When the gas-phase reaction SnEt4 → SnHEt3 + C2H4 is calculated with ωB97M-V//PBE0-D3(BJ) (remark: not checked against measurements), the enthalpy of activation at 298 K (one step) is 314.1 kJ mol⁻¹, the one-step activation free energy at 298 K and 1 bar is 315 kJ mol⁻¹, the one-step activation free energy at 500 K and 1 bar is 313 kJ mol⁻¹ and the one-step activation free energy at 700 K and 1 bar is 311 kJ mol⁻¹.
We ran PBE0-D3(BJ) on the gas-phase reaction Si(OMe)3(OiPr) → SiH(OMe)3 + Me2CO (remark: not checked against measurements) and found that its enthalpy of activation at 298 K (one step) is 280.4 kJ mol⁻¹ and its ΔS‡ (298 K, 1 bar), one step is -18 J/(mol K).
When the homogeneous gas reaction Nb(CH₃O)₅ + H → Nb(CH₃O)₄(HCHO) + H₂ (abstraction by H) is calculated with ωB97M-V//ωB97X-D3(BJ) (remark: this method missed its lab check on activation energies), the enthalpy of the doublet transition state relative to the separated reactants at 298 K is 20.0 kJ mol⁻¹.
We ran RPBE//PBE0-D3(BJ) on the gas-phase reaction Nb(CH3)3Cl2 → Nb(CH2)(CH3)Cl2 + CH4 (remark: the same calculation in ωB97M-V missed its lab check on main-group barriers) and found that its activation enthalpy at 298 K (one step) is 136.2 kJ mol⁻¹.
We ran ωB97M-V//ωB97X-D3(BJ) on the gas-phase abstraction PtCl2(CO)2 + SiCl3 → PtCl(CO)2 + SiCl4 (remark: this method missed its lab check on activation energies; strong spin-orbit coupling is left out) and found that its enthalpy of the doublet transition state relative to the separated reactants at 298 K is -57.4 kJ mol⁻¹.
We ran optB88-vdW//PBE0-D3(BJ) on the gas-phase reaction CH2F2 → CHF + HF (remark: the same calculation in ωB97M-V missed its lab check on main-group barriers; the saddle lies below the separated products) and found that its activation enthalpy at 298 K (one step) is 294.4 kJ mol⁻¹.
We ran rev-vdW-DF2//PBE0-D3(BJ) on the gas-phase reaction HiPr-amd → CH3CH(CH3)NC(CH3)NC(CH3)CH3 + H2 (HiPr-amd: N,N'-diisopropylacetamidine) (remark: the same calculation in ωB97M-V missed its lab check on main-group barriers) and found that its activation enthalpy at 298 K (one step) is 181.9 kJ mol⁻¹.
When the gas-phase reaction Y(EtCp)3 + H2O → Y(EtCp)2(OH) + EtCpH is calculated with PBE0-D3(BJ) (remark: not checked against measurements; the saddle lies below the separated products; the barrier from the reactants' complex may be much higher), the one-step activation enthalpy at 298 K relative to the separated reactants is -2.0 kJ mol⁻¹ and the S(TS) − ΣS(separated reactants) at 298 K and 1 bar, one step is -161 J/(mol K).
We ran CCSD(T)//ωB97X-D3(BJ) on the gas-phase protolysis SiHCl3 + H2O2 → SiHCl2OOH + HCl (remark: the same calculation in ωB97M-V missed its lab check on activation energies) and found that its Δ‡H at 298 K (singlet PES, referenced to separated reactants) is 87.6 kJ mol⁻¹.
When the gas-phase ligand-exchange reaction Ga(CH₃)₃ + Si₂H₆ → GaH(CH₃)₂ + CH₃SiH₂SiH₃ is calculated with ωB97M-V//ωB97X-D3(BJ) (remark: not checked against measurements), the Δ‡H at 298 K (singlet PES, referenced to separated reactants) is 110.2 kJ mol⁻¹.
We ran PBE0-D3(BJ)//ωB97X-D3(BJ) on the gas-phase reaction HfCl4 + cyclo[OSiH2OSiH2] → Hf(OSiH2OSiH2Cl)Cl3 (second reactant: a molecular model of a siloxane ring of two Si; surface modeled: silica) (remark: not checked against measurements) and found that its Δ‡H at 298 K (singlet PES, referenced to separated reactants) is -48.8 kJ mol⁻¹.
When the gas-phase oxidative addition Ru(CO)3 + NH3 → RuH(NH2)(CO)3 is calculated with CCSD(T)//ωB97X-D3(BJ) (remark: the same calculation in ωB97M-V missed its lab check on activation energies; its basis overbinds saddles with such heavy atoms, so the barrier is probably too low), the Δ‡H at 298 K (singlet PES, referenced to separated reactants) is -39.6 kJ mol⁻¹.
When the gas-phase protolysis SiCl(CH3)3 + HCOOH → Si(CH3)3(OCHO) + HCl is calculated with r2SCAN-D4//ωB97X-D3(BJ) (remark: the same calculation in ωB97M-V missed its lab check on activation energies), the Δ‡H at 298 K (singlet PES, referenced to separated reactants) is 87.8 kJ mol⁻¹.
When the gas-phase reaction InH2(SH) → InH + H2S is calculated with ωB97M(2)//PBE0-D3(BJ) (remark: not checked against measurements), the enthalpy of activation at 298 K (one step) is 207.8 kJ mol⁻¹.
We ran r2SCAN-D4//PBE0-D3(BJ) on the gas-phase reaction Co(acac)2 + H2 → CoH(acac) + Hacac (acac: acetylacetonato) (remark: not checked against measurements; the saddle lies below the separated products; oxidative addition wasn't searched) and found that its one-step activation enthalpy at 298 K relative to the separated reactants is 114.5 kJ mol⁻¹.
We ran PW6B95-D3(BJ)//ωB97X-D3(BJ) on the gas-phase reaction RuO4 + SiH3OH → RuO3(OSiH3)(OH) (second reactant: a molecular model of a lone silanol, in its smallest model; surface modeled: silica) (remark: not checked against measurements) and found that its Δ‡H at 298 K (singlet PES, referenced to separated reactants) is 115.6 kJ mol⁻¹.
When the homogeneous gas reaction NbF₅ + H → NbF₄ + HF (abstraction by H) is calculated with r2SCAN-D4//ωB97X-D3(BJ) (remark: the same calculation in ωB97M-V missed its lab check on activation energies), the enthalpy of the doublet transition state relative to the separated reactants at 298 K is 38.4 kJ mol⁻¹.
We ran ωB97M-V//PBE0-D3(BJ) on the gas-phase reaction SeH(vinyl) → SeH2 + C2H2 (remark: not checked against measurements) and found that its enthalpy of activation at 298 K (one step) is 338.1 kJ mol⁻¹, its one-step activation free energy at 298 K and 1 bar is 332 kJ mol⁻¹, its one-step activation free energy at 500 K and 1 bar is 327 kJ mol⁻¹ and its one-step activation free energy at 700 K and 1 bar is 322 kJ mol⁻¹.
We ran PBE0-D3(BJ)//ωB97X-D3(BJ) on the gas-phase reaction CoCp(CO) + Si(OH)2(OSiH3)2 → CoH(OSi(OH)(OSiH3)2)Cp(CO) (second reactant: a molecular model of a geminal silanol; surface modeled: silica) (remark: not checked against measurements) and found that its Δ‡H at 298 K (singlet PES, referenced to separated reactants) is 87.4 kJ mol⁻¹.
We ran CCSD(T)//ωB97X-D3(BJ) on the gas-phase conversion of Zn(CH₃)₂ to Zn(CH₃)Cl via protonolysis by HCl with release of CH₄ (remark: the same calculation in ωB97M-V missed its lab check on activation energies; its basis overbinds saddles with such heavy atoms, so the barrier is probably too low) and found that its Δ‡H at 298 K (singlet PES, referenced to separated reactants) is 30.8 kJ mol⁻¹.
When the gas-phase ligand exchange Al(CH3CH(CH3)O)(CH3)2 + Si2H6 → AlH(CH3CH(CH3)O)(CH3) + CH3SiH2SiH3 is calculated with r2SCAN-D4//ωB97X-D3(BJ) (remark: not checked against measurements), the Δ‡H at 298 K (singlet PES, referenced to separated reactants) is 85.8 kJ mol⁻¹.
We ran ωB97M-V//PBE0-D3(BJ) on the gas-phase reaction B(vinyl)3 → BH(vinyl)2 + C2H2 (remark: not checked against measurements) and found that its enthalpy of activation at 298 K (one step) is 206.4 kJ mol⁻¹, its one-step activation free energy at 298 K and 1 bar is 201 kJ mol⁻¹, its one-step activation free energy at 500 K and 1 bar is 197 kJ mol⁻¹ and its one-step activation free energy at 700 K and 1 bar is 191 kJ mol⁻¹.
We ran PBE0-D3(BJ) on the gas-phase reaction GaH2Cl → GaH + HCl (remark: not checked against measurements) and found that its enthalpy of activation at 298 K (one step) is 208.4 kJ mol⁻¹ and its ΔS‡ (298 K, 1 bar), one step is 11 J/(mol K).
When the gas-phase reaction Mo(CO)5 + Si(NH2)(OSiH3)3 → MoH(NHSi(OSiH3)3)(CO)5 (second reactant: a molecular model of an amino group on oxide; surface modeled: silicon oxynitride) is calculated with PBE0-D3(BJ)//ωB97X-D3(BJ) (remark: not checked against measurements), the Δ‡H at 298 K (singlet PES, referenced to separated reactants) is 81.2 kJ mol⁻¹.
We ran PBE0-D3(BJ)//ωB97X-D3(BJ) on the gas-phase oxidative addition CoCp(CO) + CH4 → CoH(CH3)Cp(CO) (remark: the same calculation in ωB97M-V missed its lab check on activation energies) and found that its Δ‡H at 298 K (singlet PES, referenced to separated reactants) is 86.6 kJ mol⁻¹.
When the gas-phase reaction SeH(SMe) → Se + MeSH is calculated with ωB97M-V//PBE0-D3(BJ) (remark: not checked against measurements; the saddle lies below the separated products; the products need a change of spin), the enthalpy of activation at 298 K (one step) is 145.6 kJ mol⁻¹, the one-step activation free energy at 298 K and 1 bar is 147 kJ mol⁻¹, the one-step activation free energy at 500 K and 1 bar is 148 kJ mol⁻¹ and the one-step activation free energy at 700 K and 1 bar is 150 kJ mol⁻¹.
When the silyl-transfer reaction In(CH₃)₃ + SiH₂Cl₂ → In(SiHCl₂)(CH₃)₂ + CH₄ in the gas phase is calculated with CCSD(T)//ωB97X-D3(BJ) (remark: not checked against measurements; its basis overbinds saddles with such heavy atoms, so the barrier is probably too low), the Δ‡H at 298 K (singlet PES, referenced to separated reactants) is 140.6 kJ mol⁻¹.
When the gas-phase reaction SnI4 + H2S → SnI3(SH) + HI is calculated with CCSD(T)//PBE0-D3(BJ) (remark: not checked against measurements; the barrier from the reactants' complex may be much higher), the one-step activation enthalpy at 298 K relative to the separated reactants is 103.2 kJ mol⁻¹.
When the gas-phase reaction P(NEt2)3 → P(NHEt)(NEt2)2 + C2H4 is calculated with CCSD(T)//PBE0-D3(BJ) (remark: not checked against measurements), the enthalpy of activation at 298 K (one step) is 283.3 kJ mol⁻¹.
When the gas-phase reaction TaEtF4 → TaHF4 + C2H4 is calculated with r2SCAN-D4//PBE0-D3(BJ) (remark: not checked against measurements; the saddle lies below the separated products), the enthalpy of activation at 298 K (one step) is 140.4 kJ mol⁻¹.
When the gas-phase reaction HfI4 + HF → HfFI3 + HI is calculated with ωB97M(2)//PBE0-D3(BJ) (remark: not checked against measurements; the barrier from the reactants' complex may be much higher), the one-step activation enthalpy at 298 K relative to the separated reactants is 15.7 kJ mol⁻¹.
When the gas-phase reaction Al(C2H5)2Cp → AlH(C2H5)Cp + C2H4 is calculated with ωB97M-V//PBE0-D3(BJ) (remark: this method missed its lab check on main-group barriers), the activation enthalpy at 298 K (one step) is 161.7 kJ mol⁻¹.